| formula | system | functional | remark | decadic logarithm of the barrier-crossing frequency per vacant site in s⁻¹ from the gas at 1 Torr and 25 °C | decadic logarithm of the barrier-crossing frequency per vacant site in s⁻¹ from the gas at 1 Torr and 250 °C | decadic logarithm of the barrier-crossing frequency per vacant site in s⁻¹ from the gas at 1 Torr and 600 °C | log10(k/s⁻¹) for barrier crossing from the adsorbed state at 25 °C | log10(k/s⁻¹) for barrier crossing from the adsorbed state at 250 °C |
|---|---|---|---|---|---|---|---|---|
| Si(100)-(2×1):Br with one Br per dimer atom | etch step (*Si)2(*SiBr)SiBr + HCl(g) → (*Si)2SiBrCl + *SiHBr (HCl breaking the Si-Si dimer bond), 1.18 nm² cell | transition-state theory on r2SCAN+rVV10 | this method missed its lab check on barriers | -28.6 | -15.2 | -8.0 | -23.7 | -9.2 |